We ran PBEsol on HSE06 bands + SOC on hole transport in ordered ZnSe₀.₂₅S₀.₇₅ [P4̄3m] and found that its drift mobility at room temperature is 54 cm² V⁻¹ s⁻¹, its μw (300 K) is 74 cm² V⁻¹ s⁻¹, its diffusivity D (T = 300 K) is 1.4 cm²/s, its momentum relaxation time at room temperature is 25 fs, its percentage of resistivity due to acoustic-phonon scattering, rounded to the nearest 5 percent is 10 and its conductivity effective mass at room temperature is 0.82 m_0. When Sr2Nb2O7 [C2/m] is calculated with DFT-r2SCAN, the ωLO,max is 898 cm⁻¹.